Formula; Symmetry; Case; Theory; Calculated gap between the highest occupied and lowest unoccupied levels [eV]
Ge4STe3; Pm; As(Te) (site 2 of 3), 16.7% As; LDA; 0.000
InGa5As5Sb; P3m1; As(Ga)^0 (site 5 of 5), 36-atom cell; PBE+D3(BJ); 0.000
SnSi2; P3m1; V(Sn)^0 (site 2 of 2), 24-atom cell; PBE; 0.000
SiGe; Cm; Sb substituting for Ge (next to 1 Ge and 3 Si), under -1% of biaxial strain in the (10-10) plane ({211} on the underlying cubic axes), 1 in 27; GFN1-xTB (tight binding); 0.000